Compound & Space group & Case & Functional & Remark & Work function [eV] & expt. \\
\hline
hexagonal close-packed Pt (11-20) surface & - & film 9.7 angstroms in thickness & PBEsol & - & 5.4 & Pt (Fm-3m): work function = 5.7 eV (approximate value) \\
TaNbC2 (110) surface & P4/mmm & film 4.5 angstroms in thickness & PBEsol & - & 3.4 & - \\
SrLa & - & (11-20) film, about 12 Å thick, with Na for the outermost Sr & PBEsol & - & 2.9 & - \\
La2Ni2I (11-20) surface & P-6m2 & film 8.1 angstroms in thickness & PBEsol & - & 3.1 & - \\
ScB12 & Fm-3m & (001) surface, 3.7 Å film & PW91 & - & 5.9 & - \\
D023 ZrAl3 & I4/mmm & (100) surface, 6.0 Å film & PBEsol & - & 4.3 & ZrAl3 (phase not stated): work function = 3.31 eV (1400 K, approximate) \\
CoNiSi2 (110) surface & Pmm2 & film 6.5 angstroms in thickness & LDA & - & 5.0 & - \\
HfTa2Si6 (001) surface & C222 & film 19.9 angstroms in thickness & LDA & - & 4.4 & - \\
C38-type MnAlGe (001) surface & - & film 17.5 angstroms in thickness & LDA & - & 4.7 & - \\
NbSTe & R3m & sheet, 1 layer & LDA & doubtful & 5.4 & - \\
HfTe5 & - & S incorporated on the Te sublattice (next to 2 Hf and 1 Te) in a sheet, 3.33% S doping & PBE & - & 4.5 & - \\
WC-type NbN & P-6m2 & (11-20) surface, 10.4 Å film & PBE & - & 4.1 & NbN (phase not stated): work function = 3.92 eV \\
V3Mn (010) surface & Cmmm & film 8.5 angstroms in thickness & PBE & doubtful & 4.8 & - \\
Zr2CN (11-20) surface & R-3m & film 4.9 angstroms in thickness & PBEsol & - & 3.4 & - \\
Ta3CN2 (010) surface & Amm2 & film 13.7 angstroms in thickness & PBEsol & - & 4.5 & - \\
Ti2SeS (11-20) surface & P-6m2 & film 11.5 angstroms in thickness & PW91 & - & 3.8 & - \\